Calculations on CoPd2Zn in P4mm (+1.5% biaxial strain in the (001) plane) with r2SCAN+SOC (remark: doubtful: the run may have ended in a false, metastable or unconverged electronic or spin state) yield a DOS within ~0.2 eV of E_F of 0.775 states/eV per atom, a largest local spin magnetic moment μ_spin of 1.910 μ_B and a magnitude of the largest atomic orbital magnetic moment of 0.097 μ_B. Calculations on W3Ir2Ni in P4/mmm with r2SCAN+rVV10 yield a DOS within ~0.2 eV of E_F of 0.613 states/eV per atom. With MS0, we obtain for Hf5Bi4 in No. 87 (+0.8% biaxial strain parallel to (001)) a DOS within ~0.2 eV of E_F of 0.937 states/eV per atom. Calculations on Ta2Se3 in No. 11 (+1.5% biaxial strain parallel to (001)) with r²SCAN yield a DOS within ~0.2 eV of E_F of 0.393 states/eV per atom, a strain energy E_s of 2.901 meV per atom and a mean in-plane normal stress in the tension-positive convention of 1.530 GPa. With r²SCAN, we obtain for Cu6Ge in No. 166 a DOS within ~0.2 eV of E_F of 0.272 states/eV per atom. With TM, we obtain for Zr2ScN in No. 194 a DOS within ~0.2 eV of E_F of 1.045 states/eV per atom. Calculations on BaIrIn2 in No. 63 (+1% biaxial strain parallel to (001)) with GGA-PBEsol yield a DOS within ~0.2 eV of E_F of 0.503 states/eV per atom, a strain energy E_s of 0.541 meV per atom and a mean in-plane normal stress in the tension-positive convention of 0.462 GPa. With r²SCAN, we obtain for CuBeSe2 in No. 122 a DOS within ~0.2 eV of E_F of 0.679 states/eV per atom. Calculations on ZrIrNiSn in No. 160 (+1.2% [11-20] uniaxial strain) with GGA-PBEsol yield a DOS within ~0.2 eV of E_F of 0.773 states/eV per atom, a mean magnitude of the group velocity on the Fermi surface of 3.026 10⁵ m/s, a strain energy E_s of 0.318 meV per atom and an applied uniaxial stress (σ > 0 for tension) of 0.909 GPa. With MS-B86bl, we obtain for Ta2NbB4 in No. 71 a DOS within ~0.2 eV of E_F of 0.270 states/eV per atom. With r2SCAN+SOC, we obtain for Pt7Sn in No. 225 a DOS within ~0.2 eV of E_F of 0.944 states/eV per atom. Calculations on TaCo3Si5 in Imm2 with GGA-PBEsol yield a DOS within ~0.2 eV of E_F of 0.404 states/eV per atom. Calculations on Ba3Ge4 in No. 71 with N12 yield a DOS within ~0.2 eV of E_F of 0.639 states/eV per atom. Calculations on Mg4Rh2PtAu in No. 166 with mBEEF yield a DOS within ~0.2 eV of E_F of 0.148 states/eV per atom. Calculations on MoIrCo in No. 11 with HSEsol yield a DOS within ~0.2 eV of E_F of 0.474 states/eV per atom. Calculations on PtIn7 in No. 225 with r²SCAN yield a DOS within ~0.2 eV of E_F of 0.477 states/eV per atom.